Calculated properties

When CuHoSi (10-12) [P6_3/mmc] is calculated with r2SCAN meta-GGA, the electron work function is 3.28 eV.

When rubidium lead bromide (RbPbBr3) [R-3] is calculated with HSE06 hybrid DFT, the calculated smallest valence-to-conduction band separation at the same k-point is 4.40 eV.